{"formula": "GeSb2Se4", "case": "freestanding sheet, biaxial strain ε_∥ = +1.5%", "xc": "rev-vdW-DF2", "remark": "doubtful", "work function [eV]": 5.2}
{"formula": "YCI", "case": "sheet, +4.5% uniaxial strain in its plane, at right angles to a shortest lattice vector, other dimensions held", "xc": "DFT-LDA", "work function [eV]": 4.8}
{"formula": "palladium niobium sulfide (PdNb2S6)", "case": "freestanding sheet", "xc": "DFT-LDA", "work function [eV]": 5.9}
{"formula": "NbTeSe", "case": "freestanding sheet", "xc": "GGA-PBEsol", "work function [eV]": 5.1}
{"formula": "NbWS2Se2", "case": "freestanding sheet", "xc": "rSCAN", "work function [eV]": 5.8}
{"formula": "molybdenum sulfide (MoS2)", "case": "freestanding sheet", "xc": "GGA-PBE", "work function [eV]": 5.8}
{"formula": "HfPtS2Te2", "case": "freestanding sheet, +0.75% uniaxial strain along the shortest lattice vector", "xc": "GGA-PBEsol", "work function [eV]": 4.7}
{"formula": "hafnium telluride (HfTe2)", "case": "freestanding sheet", "xc": "PW91", "work function [eV]": 4.8}